Calculated properties

At the PBEsol (partly with r²SCAN force constants) + T-matrix and Boltzmann transport level, Cl on N's site in wurtzite AlN [P63mc] (charge +2, no free-carrier scattering, 1e20 defects/cm³, 300 K, relaxation-time approximation) (remark: the same calculation in r2SCAN missed its lab check on dopants that give free carriers; the defect's scattering is probably a little low) shows a phonon frequency (below which 50% of the heat is carried) of 3.1 THz and a phonon mean free path (below which 50% of the heat is carried) of 680 nm.
According to r²SCAN + T-matrix and Boltzmann transport, the point defect Ir_Si in Si-I (q = +1, n_def = 1 × 10²⁰ cm⁻³, no scattering by free carriers) (remark: this method missed its lab check on dopants that give free carriers) has a mean phonon-defect scattering rate from the mass change alone (1 THz) of 1.2 ns⁻¹, a mean phonon-defect scattering rate from the mass change alone (1.5 THz) of 11 ns⁻¹, a mean phonon-defect scattering rate from the mass change alone (2 THz) of 120 ns⁻¹, a mean phonon-defect scattering rate from the mass change alone (3 THz) of 160 ns⁻¹, a mean phonon-defect scattering rate from the mass change alone (4 THz) of 77 ns⁻¹ and a mean phonon-defect scattering rate from the mass change alone (6 THz) of 74 ns⁻¹.
At the harmonic transition-state theory on RPBE//rev-vdW-DF2 level, the reaction TiF2* → TiF* + F* on N/Ti-terminated TiN(100) shows a log10 of the forward rate constant in s⁻¹ (200 °C) of -0.5, a log10 of the forward rate constant in s⁻¹ (300 °C) of 1.9, a log10 of the forward rate constant in s⁻¹ (400 °C) of 3.7 and a log10 of the backward rate constant in s⁻¹ (300 °C, per site at unit coverages) of 11.9.
At the rev-vdW-DF2 level, cyclic CH₂CH₂CH₂CH₂CH₂ adsorbed on the Ru(10-15) surface shows a zero-point energy change on adsorption of -0.05 eV, a net Bader charge on the adsorbate of 0.01 e, a work function change on adsorption (one adsorbate per 1.35 nm²) of -0.62 eV and a highest harmonic wavenumber of the adsorbate of 3000 cm-1.
At the r²SCAN+rVV10//rev-vdW-DF2 level, PF₂/Ir(111) (remark: the same calculation in rev-vdW-DF2 missed its lab check) shows a formation energy (against HF(g), PH3(g) and H2(g)) of -3.46 eV.
According to transition-state theory on optB88-vdW//r²SCAN+rVV10, the reaction O-H* + Mo(NtBu)2(NMe2)2 → O-Mo(NtBu)(NHtBu)(NMe2)2* (Mo(NtBu)2(NMe2)2 = bis(tert-butylimido)bis(dimethylamido)molybdenum) on amorphous WO₃ with an OH density of 4.1 nm⁻², as a model of native W oxide (lateral cell area 1.46 nm², under 10 Pa of gas) (remark: r2SCAN+rVV10 missed its lab check on sticking probabilities; no saddle was found; one patch of a glass that a learned potential made; the product can fall back, so it assumes a further step that takes 1 s; with estimated vibrations) has a log10 of the net rate per site in s⁻¹, ignoring competing reactions (150 °C) of 4.1, a log10 of the net rate per site in s⁻¹, ignoring competing reactions (250 °C) of 1.0, a log10 of the net rate per site in s⁻¹, ignoring competing reactions (350 °C) of -2.0 and a log10 of the net rate per site in s⁻¹, ignoring competing reactions (450 °C) of -4.2.
At the RPBE on r²SCAN geometries level, Ta-site In in amorphous Ru₅₀Ta₅₀ (mean across local environments, one per site) (remark: not checked against measurements; a learned potential made the glass; only 2 sites gave a value) shows a substitution energy (against bulk In and bulk Ta) of 0.90 eV.
At the RPBE//r²SCAN+rVV10 level, the reaction Hf* + ZrCl4(g) → [1 Zr in Hf's place]* + HfCl4(g) at a top Hf atom (originally bonded to 5 O) on adsorbate-free amorphous HfO₂ (1.19 nm² supercell) (remark: not checked against measurements; one patch of a glass that a learned potential made) shows a reaction energy of the conversion of -0.01 eV.
According to LAK, Lu₃Cu₄Ge₄ [Immm, no. 71] (r2SCAN-relaxed structure, a < b < c) has a ballistic conductance per area (across the (111) plane) of 0.290 ×10¹⁵ S/m².
According to optB88-vdW on rev-vdW-DF2 geometries, an ordered monolayer of the thiol C11H25NS (R-SH → RS* + ½ H2, R = 11-aminoundecyl) on clean Cu(111) single-crystal surface (4.55 × 10¹⁴ molecules/cm², 1 per cell) (remark: not checked against measurements; without the metal adatoms that real thiolates bind) has a reaction energy per molecule (from the uncoated surface and the gas, negative if favourable) of -2.47 eV.
At the rev-vdW-DF2 level, TaF₂(a) → TaF(a) + F(a) on the Al-terminated (110) face of Al₃Ta (remark: this method missed its lab check; DFT didn't follow the whole path) shows an activation barrier from the adsorbed reactant of 0.65 eV.
At the transition-state theory on r²SCAN+rVV10 level, the reaction O-H* + RuO4 → O-RuO3(OH)* on disordered RuO₂ layer on Ru(0001), with 3.8 OH per nm² (a model of ruthenium's native oxide) (lateral cell area 1.57 nm², under 10 Pa of gas) (remark: this method missed its lab check on sticking probabilities; its electronic state is in doubt; one patch of a glass that a learned potential made; other bonds change too) shows a log10 of the reverse rate constant in s⁻¹ (250 °C) of 2.5.
According to r²SCAN+rVV10, the reaction Si-O + HBr → Si-Br + H-O of one molecule with one Si-O bond in porous organosilicate glass (SiCOH) with two methyl groups to three Si (modelled as Si27C18O45H54) (at one 1.61 Å bond picked as typical, with the attacked Si bonded to 4 O, and the leaving O to 2 Si at an angle of 143° to the bond, before the molecule comes) (remark: the glass is a bond-switching model) has a Bader charge of the attacked Si of 3.27 e and a Bader charge of the leaving O of -1.64 e.
According to r²SCAN, an extra H atom at the dangling bond of a C atom bound to three Si atoms near the interface in model 2 of SiO₂ on the (0001) and (000-1) faces of 4H-SiC (d = 1.0 Å into 4H-SiC, interface 2: SiO₂/C-face 4H-SiC(000-1)) (remark: one site in one model; shallow levels aren't counted; a lower structure may be missing) has a stable charge across the gap of 4H-SiC of 0.00 e.
According to HSE06 on r²SCAN geometries, an O atom (bonded to 1 In, 1 Ga and 1 Zn; to 2 In, 1 Ga and 1 Zn without the defect; 3.89 Å from the defect) at an O vacancy holding one H (charge +1; as H on metal; the missing O was bonded to 2 In, 1 Ga and 1 Zn; nearest metals Ga at 1.6 Å, Zn at 2.0 Å, In at 2.2 Å, In at 2.6 Å and Zn at 3.3 Å) in a-InGaZnO₄ obtained at a quenching rate of 3 K ps⁻¹ (remark: such values missed their lab check; a learned potential made the glass) has a quadrupole coupling C_Q of ¹⁷O of 4.66 MHz.
According to r²SCAN + a Boltzmann size-effect model, MgIn₃ [Pm-3m, no. 221] ((001) single crystal, in-plane transport perpendicular to [100], fully diffuse surface scattering (p = 0)) (remark: not checked against measurements; its bulk resistivity comes from a calculation that missed its lab check) has a square-wire resistivity at 295 K (5 nm wide) of 27.5 μΩ cm, a square-wire resistivity at 295 K (10 nm wide) of 17.5 μΩ cm and a square-wire resistivity at 295 K (20 nm wide) of 12.5 μΩ cm.